| Compound | Space group | System | Theory | Remark | Result |
|---|---|---|---|---|---|
| NbN | P-6m2 | dissolved In, rich limits set by the pure elements or spontaneous vacancies, ignoring other compounds | RPBE on r2SCAN geometries | not checked against measurements | Nb-rich equilibrium activation enthalpy of interstitial diffusion, with its most stable site as the zero of energy 11.32 eV; N-rich equilibrium activation enthalpy of interstitial diffusion, with its most stable site as the zero of energy 13.23 eV |
| vacant O site with F introduced at the defect near the boundary between Si4O5N2 and (001)-oriented Si | - | 0.6 Å into the amorphous Si4O5N2 from interface 1 | r2SCAN meta-GGA | one site in one model; not checked against measurements | passivation reaction energy referenced to molecular F2 (E_F at Si mid-gap, negative = exothermic) -5.09 eV; HF passivation energy E_pass with 1/2 H2 evolved (E_F = E_v + E_g/2 of Si, exothermic if negative) -2.27 eV |
| boron nitride | F-43m, cubic | Si-H pair (Si(B)–H(i)), charge +1, spin 1/2, about C3v symmetry, nucleus: B with 4 N at 1.53 to 1.60 Å and 1 H at 1.60 Å, 1.6 Å from the atom with the most spin, mean of 3 alike | HSE06 hybrid DFT | this charge is never the stable one; in a test radical the isotropic part was over 25% off the all-electron value | smallest-magnitude principal value of the ¹¹B hyperfine tensor 10.8 MHz; intermediate-magnitude principal value of the ¹¹B hyperfine tensor 11.0 MHz; boron-11 HFC principal value (largest in magnitude) 16.0 MHz; part of the ¹¹B hyperfine constant a_iso due to core-electron spin polarization 2.28 MHz |
| reaction Pt(CH3)2(Cp)* → Pt(CH3)(Cp)* + CH3* on Si-terminated PtSi(011) (axes b < a < c) | - | - | harmonic transition-state theory on optB88-vdW//rev-vdW-DF2 | the same calculation in rev-vdW-DF2 missed its lab check on barriers; the surface itself rearranges | log10(k_rev/s⁻¹) at 300 °C, per site at unit coverages -1.8 |
| 4H-carborundum | - | Zn substitutional on Si (ZnSi), on the hexagonal site of Si, net spin 2 μB at charge 0 and 1 μB at charge -1, in a metastable form at charge 0 and -1 | HSE06 hybrid DFT | the spin is unsure; the carrier changes its orbital on the way; from an extrapolated curve; such barriers missed their lab check, and real ones can be far lower | classical hole-capture energy barrier from the crossing of the configuration-coordinate curves, initial charge -1 0.18 eV |
| InSb (F-43m) at a substitutional Be doping level of 4.5×10²⁰ cm⁻³ (In-site dopant fraction x = 3.12%) | - | periodic array of neutral dopants, at the undoped r2SCAN+rVV10 lattice, no spin-orbit coupling | LAK on r2SCAN geometries | not checked against measurements | Fermi velocity relative to that of the undoped band, corrected for supercell zone folding 0.98; spectral weight of the unfolded band at the Fermi surface 98 %; Be character of the band at the Fermi surface 0.4 %; contribution of the replaced host atom to the band at the Fermi surface before doping 0.7 % |
| shorted FeCAP made of (001)-oriented Pca21 ZrO2 and Mo(110) electrodes | - | 8 cation planes thick, bcc Mo strained to fit the film, abrupt single-domain model, polarization counted from cubic fluorite, with 1 O added for each outermost cation at its top interface | RPBE on r2SCAN+rVV10 geometries | not checked against measurements; such voltages were far off in lab checks, mostly with the wrong sign | top-minus-bottom electron barrier asymmetry at D = 0, expressed as a voltage 0.14 V |
| amorphous In-Zn oxide (In:Zn = 1:2) | - | Zn atom (bonded to 4 O; 3.87 Å from the defect) at interstitial H (charge -1; as H on metal; nearest metals Zn at 1.7 Å, Zn at 1.7 Å, Zn at 2.6 Å, Zn at 2.7 Å and Zn at 2.9 Å) | HSE06 on r2SCAN geometries | such values missed their lab check; a learned potential made the glass; usually not the lowest form at this charge; includes a lasting rearrangement of the glass | zinc-67 quadrupolar coupling C_Q -26.3 MHz |
| layered hexagonal (held flat) ZnS with Ca on 33.3% of the cation sites | - | stress-free, one quasi-random Zn32Ca16S48 cell | GGA-PBEsol | not checked against measurements | relative energy (wurtzite phase = 0) 143.8 meV per formula unit |
| rhodium monosilicide | Pnma, orthorhombic | vacancy-mediated migration of Sc, on Rh's site, paired with a vacancy of Rh, axes b < a < c, rich limits set by the pure elements or spontaneous vacancies, ignoring other compounds | r2SCAN meta-GGA | this method missed its lab check; an upper bound; diffusion in real samples may be far faster | Rh-rich activation energy for diffusion via equilibrium vacancies 5.60 eV; Si-rich activation energy for diffusion via equilibrium vacancies 3.91 eV |
| intermediate of H2PO4⁻-mediated Si-O bond cleavage in Si(CH3)(OH)2-OSi(OH)3, a cluster model of low-k organosilicate glass, in aqueous solution | - | 3 further explicit waters, etchant at 1 mol/L, associative path; at this point: adduct | B3LYP-D4/C-PCM | - | silicon–oxygen separation along the bond to the leaving group 1.685 angstrom |
| non-crystalline Al2SiO5 | - | reaction Si-O + H2 → Si-H + H-O of one molecule with one Si-O bond, at one 1.61 Å bond picked as typical, with the attacked Si bonded to 4 O, and the leaving O to 2 Si at an angle of 144° to the bond, at the transition state | r2SCAN+rVV10 | a learned potential made the glass; other bonds change too | q_Bader(attacked Si) 3.19 e; q_Bader(leaving O) -1.54 e; Bader effective charge of the attacking H atom from the molecule -0.57 e; QTAIM charge of the transferred H atom 0.51 e |
| the gas-phase protolysis Al(CH3)(OH)Cl + H2O → Al(OH)2Cl + CH4 | - | - | ωB97M-V//ωB97X-D3(BJ) | - | ΔH_r(T = 298 K) -123.3 kJ mol⁻¹; Gibbs free energy of reaction at 100 °C and 1 bar -116.6 kJ mol⁻¹; Gibbs free energy of reaction at 200 °C and 1 bar -115.1 kJ mol⁻¹; Gibbs free energy of reaction at 300 °C and 1 bar -113.5 kJ mol⁻¹; Gibbs free energy of reaction at 400 °C and 1 bar -112.0 kJ mol⁻¹ |
| α-cristobalite SiO2(101) with 4.9 single silanols per nm² | - | reaction O-Si(nPr)(OMe)2* + H2O + H2O → O-Si(nPr)(OH)(OMe)* + MeOH + H2O (co-reactant's ligand exchange; following O-H* + Si(nPr)(OMe)3 → O-Si(nPr)(OMe)2* + MeOH; the grafted Si is bonded to one O of the surface), 1.63 nm² cell | ωB97M-V//r2SCAN+rVV10 | r2SCAN+rVV10 missed its lab check on barriers | ΔE‡ (largest minimum-to-saddle-point energy rise) 1.35 eV; apparent barrier referenced to separated reactants 0.23 eV; reverse barrier (largest rise from a minimum to a saddle) 1.15 eV |
| α-germanium | - | B-Sb pair (BGe–SbGe), at the measured lattice, charge 0, C3v symmetry, local vibrational mode: the highest of 2, 2-fold degenerate | HSE06 hybrid DFT | - | harmonic wavenumber for a supercell of 64 lattice sites with single-k-point sampling 578 cm⁻¹ |
| ZrSi2(021) slab with one Ti atom substituted at the Zr site 4.6 Å below its Si-terminated surface | - | axes c < a < b | r2SCAN+rVV10 on rescaled rev-vdW-DF2 geometries | the same calculation in rev-vdW-DF2 missed its lab check on pure metals | energy to replace one zirconium atom with titanium using the elemental solids as reservoirs 0.59 eV |